Simulation summary

| Compound | Space group | System | Functional | Remark | Result |
|---|---|---|---|---|---|
| amorphous In-Ga-Zn oxide (In:Ga:Zn = 1:3:6) | - | O atom (neighbours Zn at 1.95 Å (which has 4 O), Ga at 1.96 Å (3 O), Zn at 1.98 Å (4 O), In at 2.21 Å (5 O); 3.21 Å from the defect) at an O vacancy (charge 0; the missing O was bonded to 1 Ga and 2 Zn; nearest metals Zn at 1.3 Å, Ga at 1.6 Å, Ga at 2.8 Å, Zn at 2.9 Å and Zn at 3.4 Å), 1 eV broadening, energy scale calibrated to ZnO's measured peak | LAK with a full core hole on r2SCAN geometries | not checked against measurements; a learned potential made the glass | O K-edge XANES peak height (absolute cross section, peak 1 of 2) 1.02 Mb; cross section at the 2nd of 2 maxima in the O K-edge NEXAFS 0.98 Mb |
| clean GaSb(110) surface | - | reaction Zn(C2H5)2(g) → ZnC2H5* + C2H5* (dissociative adsorption; ZnC2H5 goes to the Sb atom and C2H5 to the Ga atom) at two bonded surface atoms (bare Ga and bare Sb), 1.58 nm² cell | rev-vdW-DF2//r2SCAN+rVV10 | not checked against measurements | pre-reaction adsorption energy, negative when bound -0.64 eV; energy of the product relative to the separated reactants -1.10 eV |
| cubic yttrium sesquioxide | - | aluminum atom occupying an yttrium lattice site paired with interstitial oxygen, charge +1, spin 1/2, on the Y site with 6 O at a mean 2.28 Å, about C1 symmetry | PBEsol on HSE06 geometries | this charge is never the stable one | combined contribution of all aluminum atoms to the net spin magnetisation 0.00 electrons; combined contribution of all oxygen atoms to the net spin magnetisation 1.02 electrons; combined contribution of all yttrium atoms to the net spin magnetisation -0.01 electrons |
| (10-10) face of bare ruthenium | - | ordered monolayer of the amine C12H27N (R-NH2 → RNH2*, R = dodecyl), 4.36 molecules per nm², 1 per cell | optB88-vdW on rev-vdW-DF2 geometries | not checked against measurements | energy change per molecule on reaction of the gas with the uncoated surface (negative if energy is released) -2.58 eV |
| Ge–O bond cleavage by F⁻ in the germanium silicate cluster model GeF3-OSi(OH)3 in aqueous solution | - | 3 further explicit waters, etchant at 1 mol/L, associative path | ωB97M-V/SMD//B3LYP-D4 | this method missed its lab check | ΔE_elec of TS4 (Ge–O cleavage) vs. separated reactants -142.4 kJ/mol; electronic energy ΔE of the product complex referenced to the free reactants -169.7 kJ/mol |
| α-cristobalite SiO2(101) surface with 4.9 single silanol groups per nm² | - | band of the bend of OH bonded to Si (one mode per cell) at the reacting site after the step O-H* + HfCp(NMe2)3 → O-Hf(NMe2)3* + CpH, 1.6 nm² cell | r2SCAN+rVV10 | such values missed their lab check in r2SCAN+rVV10; the product may have lower forms | harmonic vibrational wavenumber ν̃ 1230 cm-1; harmonic wavenumber after deuteration (H → D) 890 cm-1 |
| bare cubic TaN(100), distorted | - | C atom (bonded to 3 F and C) of intact adsorbed CF3COOH, coverage 0.65 per nm² | r2SCAN ΔSCF on r2SCAN+rVV10 geometries | not checked against measurements; the thin slab distorts; the surface is metastable, as it has a lower form; the slab is probably too thin, so it may be 0.4 eV off | C 1s binding energy shift with respect to C bound to 3 F and another C in gaseous CF3COOH (adsorbate-free surface's work function added) -3.85 eV; initial-state component of the C 1s binding-energy shift with respect to C bonded to 3 F and another C in the free CF3COOH molecule (vacuum-referenced by adding the adsorbate-free surface's work function) -1.59 eV; screening contribution to the C 1s binding energy shift with respect to C bound to 3 F and C in gaseous CF3COOH (adsorbate-free surface work function added) -2.26 eV |
| B-diniobium pentoxide | C2/c, monoclinic | iron atom occupying a niobium lattice site | DD-RSH-CAM | this charge state isn't settled | nearest-neighbor Fe-O distance (charge state -2) 1.91 Å; off-center displacement of Fe (charge state -2) 0.11 Å; nearest-neighbor Fe-O distance (charge state -3) 1.99 Å; off-center displacement of Fe (charge state -3) 0.10 Å |
| CH3CH(CH3)NCHCNCH(CH3)CH3 adsorbate on the Co/Si-terminated CoSi(100) slab with a pre-existing Si adlayer of 12.8 atoms nm⁻² | - | 1.56 nm² cell | rev-vdW-DF2 | - | adsorbate net charge from Bader charge analysis -1.87 e; work function change upon adsorption, ΔΦ -0.83 eV; highest-frequency harmonic mode of the adsorbate 3047 cm-1 |
| gaseous GaH3(PH3) | - | name: trihydrido(phosphine)gallium | binary-encounter-Bethe (BEB) theory on G0W0 levels//ωB97X-D3(BJ) | not checked against measurements | electron-impact TICS at 100 eV 8.99 Å²; electron-impact TICS at 200 eV 7.01 Å²; electron-impact TICS at 500 eV 4.21 Å²; electron-impact TICS at 1000 eV 2.62 Å² |
| germanium-I | - | substitutional nitrogen paired with substitutional nitrogen, at the measured lattice, charge 0, D3d symmetry, local vibrational mode: the highest of 3, shared by the defect's N and N, 2-fold degenerate | HSE06 | the cell may be too small | ω_harm (64-site cell, 1 k-point) 598 cm-1 |
| vitreous InGaZnO4 | - | reaction Zn-O + H2S → Zn-SH + H-O of one molecule with one Zn-O bond, at one 1.92 Å bond picked as typical, with the attacked Zn bonded to 4 O, and the leaving O to 1 Ga, 1 Zn and 1 In at angles of 110° and 113° to the bond, with the molecule beside it, before it reacts | r2SCAN+rVV10 | a learned potential made the glass; other bonds change too | partial charge of the attacked zinc from Bader analysis 1.19 e; Bader charge on the leaving O atom -1.28 e; Bader charge of the sulfur from the molecule 0.13 e; atoms-in-molecules (AIM) net charge of the transferred hydrogen 0.09 e |
| bare tetragonal SrTiO3(001), SrO-ended | - | ordered monolayer of the alcohol C4H10O (R-OH → RO* + H*, R = butyl, H* on a surface anion), 4.95 molecules per nm², 3 per cell | rev-vdW-DF2 | - | number of gauche defects in the tails 0 per cell; average number of bonds formed with the substrate 2 per molecule; mean bond length between adsorbate O and surface Sr 2.54 Å |
| beta-carborundum | - | antisite carbon on the silicon sublattice paired with a phosphorus atom occupying a silicon lattice site, 3C polytype, charge +1, Cs symmetry, local vibrational mode: the highest of 6, mostly of atoms other than the defect's C and P, in a phonon gap | r²SCAN | - | fraction of the mode's kinetic energy on a C atom 1.67 Å from the defect C (smaller fraction of 2 such atoms) 0.03; fractional contribution of a nearby carbon atom to the kinetic energy of the mode (lesser of 2 such contributions) 0.02 |
| SiCl2-elimination step cyclo[CH(SiCl2)CHCHCHCH]* → (Cp)* + SiCl2* on a Si/Ti-terminated C54-TiSi2(131) slab (cell axes ordered a < b < c) | - | - | RPBE//rev-vdW-DF2 | not checked against measurements | surface reaction energy ΔE, each adsorbate in its own cell -1.45 eV |
| W(001)/Hf0.5Zr0.5O2/W(001) heterostructure with Hf0.5Zr0.5O2 in the orthorhombic phase | - | Hf atom (bonded to 1 H at 2.04 Å and 6 O at 2.06 to 2.26 Å; bonded to the added H; 2.9 Å into the orthorhombic Hf0.5Zr0.5O2 from the electrode's outer plane that the polarization points towards) at interstitial H (1.4 Å outside the electrode's outer plane that the polarization points towards) in a stack | LAK ΔSCF on r2SCAN geometries | atoms' shifts narrowly missed their lab check; one small model of the interface; without the defect, a final state screened by an electron from the metal, up to 1 eV under the poorly screened one; a final state screened by an electron from the metal, up to 1 eV under the poorly screened one; the frozen core made Hf's shifts 21% too large in test molecules | ΔBE (Hf 4f, same atom, with defect minus without) 0.17 eV |
| Si(NH2)2F-NHSiH3 + NH4⁺/HF2⁻ reaction in water (Si–N cleavage, silicon nitride cluster model) | - | 3 further explicit waters, etchant at 1 mol/L, its parts already together, associative path | PBE0-D3(BJ)/SMD//B3LYP-D4 | this method missed its lab check | fourth transition-state free energy with respect to infinitely separated reactants (hydrogen transfer, 25 °C) -44.1 kJ/mol; free energy of the adduct INT4 relative to the isolated reactants at 25 °C -62.6 kJ/mol; Gibbs free energy of TS5 (H transfer) relative to the separated reactants at 25 °C -28.1 kJ/mol; G(fifth intermediate, adduct) − G(separated reactants) at 25 °C -52.8 kJ/mol; Gibbs energy ΔG of transition state 6 (silicon–nitrogen bond cleavage) at 25 °C referenced to the reactants at infinite separation -24.1 kJ/mol |
| clean (111) surface of iridium | - | C atom (bonded to 3 H and N; one of 4 alike) of intact adsorbed Zr(NEtMe)4, coverage 0.63 per nm² | PBEsol ΔSCF on r2SCAN+rVV10 geometries | its lab check passed, but had no case like this | EB(C 1s) (EF = 0, calibrated to one experimental line) 284.51 eV |
| alpha-quartz germanium(IV) oxide | P3121, trigonal | magnesium atom occupying a germanium lattice site, charge +1, spin 3/2, about C2 symmetry, nucleus: O with 1 Ge at 1.82 Å and 1 Mg at 1.97 Å, with the most spin, mean of 2 alike | HSE06 | a lower, rearranged state exists; the ground state is unsure | isotropic hyperfine parameter a for ¹⁷O -14.6 MHz; axial component of the ¹⁷O hyperfine tensor, (A∥ − A_iso)/2 -44.6 MHz; nuclear quadrupole coupling constant of ¹⁷O -14.7 MHz; nuclear quadrupole coupling asymmetry η 0.61; spin-up minus spin-down electron count in the atom's Voronoi cell 0.918 electrons; site-projected net spin of s character (PAW sphere) 0.012 electrons |
| amorphous-phase In2O3 | - | In atom (bonded to 5 O at 2.05 to 2.30 Å), defect-free, quenched sample 5 | r²SCAN | such values missed their lab check, which had only other elements; a learned potential made the glass | ¹¹⁵In C_Q 257 MHz; asymmetry parameter of the nuclear quadrupole interaction 0.20 |
| amorphous 2:1:2 indium-gallium-zinc oxide | - | In atom (bonded to 4 O; 3.92 Å from the defect) at interstitial H (charge -1; as H on metal; nearest metals Zn at 1.7 Å, Ga at 2.0 Å, Zn at 2.0 Å, Ga at 3.1 Å and Zn at 3.2 Å) | HSE06 on r2SCAN geometries | such values missed their lab check, which had only other elements; a learned potential made the glass; usually not the lowest form at this charge | ¹¹⁵In C_Q 295 MHz |
| hexagonal La2O3 | P-3m1 | Mn on La's site, charge 0, spin 2, about C1 symmetry, nucleus: Mn with 4 O at 1.89 to 1.93 Å, part of the defect and with the most spin | PBEsol on HSE06 geometries | transition-metal guests' couplings missed their lab check; the orbital term is left out, and may be large | ⁵⁵Mn Fermi contact parameter 31.1 MHz; axial hyperfine constant b(⁵⁵Mn) (A∥ = A_iso + 2b) 22.9 MHz |
| Si(111), with one OH on each top Si atom | - | ordered monolayer of the silanetriol C12H28O3Si (O-H* + R-Si(OH)3 → O-Si(OH)2R* + H2O, R = dodecyl), 3.91 molecules per nm², 2 per cell | optB88-vdW on rev-vdW-DF2 geometries | not checked against measurements; the silanes aren't cross-linked | energy change per molecule on reaction of the gas with the uncoated surface (negative if energy is released) -2.26 eV |
| vitreous MgSiO3 | - | reaction Mg-O + NH3 → Mg-NH2 + H-O of one molecule with one Mg-O bond, at one 1.88 Å bond picked for a low product, with the attacked Mg bonded to 4 O, and the leaving O to 1 Si and 2 Mg at angles of 118° and 119° to the bond | rev-vdW-DF2 on r2SCAN+rVV10 geometries | the same calculation in r2SCAN+rVV10 missed its lab check on reaction energies; a learned potential made the glass; other bonds change too; the search is unsure in glasses with a metal; the attacked bond doesn't fully break | reaction energy relative to the gas-phase molecule and the pristine glass (negative = exothermic) -0.48 eV |
| m-HfO2 (-111) slab in vacuum (P21/c, 6 cation layers) | - | bare, doped with 1 Ti for Hf per 44 Å² cell, dopants in the outermost cation layer | r2SCAN+rVV10 | not checked against measurements | average change in bond vectors upon doping, cation layer 1 counted from the surface near the dopants 0.14 Å; average change in bond vectors upon doping, cation layer 2 counted from the surface near the dopants 0.03 Å; average change in bond vectors upon doping, cation layer 3 counted from the surface near the dopants 0.01 Å; average change in bond vectors upon doping, cation layer 4 counted from the surface near the dopants 0.00 Å; average change in bond vectors upon doping, cation layer 5 counted from the surface near the dopants 0.00 Å; average change in bond vectors upon doping, cation layer 6 counted from the surface near the dopants 0.00 Å |
| hafnon (hafnium(IV) silicate) | - | zinc atom occupying a hafnium lattice site, net spin 1 μB at charge -1 and 0 μB at charge -2 | HSE06 | one charge is never the lowest (negative U); such values missed their lab check | full width at half maximum of the emission band at 0 K for electron capture at charge -1 0.60 eV |
| Ga–Sb bond cleavage in GaCl2(H2O)-SbH2 (a cluster model of GaSb) by HCl in aqueous solution | - | 3 further explicit waters, etchant at 1 mol/L, its parts already together, a second alternative to the lowest path found, a path on which the metal first binds the new group | r2SCAN-D4/SMD//B3LYP-D4 | this method missed its lab check; the vibrations don't confirm a saddle; the metal has fewer neighbors than in many solids, so may react far more easily than its film; the metal may hold too few waters; ωB97M-V's barriers on metals are below measured ones | Gibbs energy of activation at 25 °C taken as the largest increase from the reactants or any preceding minimum 69.5 kJ/mol |
| zinc-blende ZnS | - | erbium atom occupying a zinc lattice site | DD-RSH-CAM | a charge may not be stable; the carriers may be the host's own; this method missed its lab check; 4f levels left out | E(1+/1−) - E_VBM 4.03 eV; E_CBM - E(1+/1−) 0.06 eV |
| missing nitrogen atom near the interface of Al0.25Ga0.75N coherently grown on GaN(0001) | - | 0.9 Å into the GaN from interface 2, the N face, (000-1), of GaN against Al0.25Ga0.75N, total charge +1, reaction: the N vacancy + H2 → 2 H on its cations | HISS | one path at one site in one model; the H2 is bound to the site; not checked against measurements | activation barrier in the forward direction 0.20 eV; ETS − EFS 2.08 eV; energy of the final state relative to the initial state -1.88 eV |
| 7-cation-layer free-standing (0001) slab of hexagonal wurtzite AlN (P63mc) | - | 2×2 cell, with 3 × (OH⁻ added on the positive face and H⁺ added on the negative face), doped with 1 Ga for Al per 33 Å² cell, dopants in the outermost cation layer at the polarization's negative face | one-shot HSE06 on r2SCAN+rVV10 orbitals and geometries | not checked against measurements; sensitive to the arrangement of H; the k-mesh can miss a band edge | ionization potential E_vac − E_VBM at the positively polarized surface 6.02 eV; ionisation energy I of the surface with negative bound charge 4.17 eV; electron affinity (EA) on the face with positive polarisation charge 2.70 eV; electron affinity (EA) on the face with negative polarisation charge 0.85 eV; calculated E_gap (counting any surface states) 3.32 eV |
| interstitial Zn in amorphous MgSiO3 | - | charge +2, mean over cells | PBEsol on r2SCAN geometries | not checked against measurements; a learned potential made the glass; a lower path may be missing | barrier for 10 Å migration out of its deepest site 2.45 eV |
| baddeleyite (zirconium(IV) oxide) | - | chlorine atom occupying an oxygen lattice site paired with an oxygen vacancy, charge +2, spin 1/2, on the O site with 3 Zr at a mean 2.09 Å and the O site with 3 Zr at a mean 2.09 Å, about C1 symmetry, nucleus: Zr with 6 O at 2.05 to 2.27 Å, with the most spin | r2SCAN on HSE06 geometries | hardly checked against measurements for such a metal; much of the isotropic part may be the PAW potential's error; the isotropic part is numerically unsure by about 3 MHz; the orbital term is left out, and may be large; the isotropic part lacks core polarization; in a test radical the isotropic part was over 25% off the all-electron value | ⁹¹Zr Fermi contact term A_iso -31.1 MHz |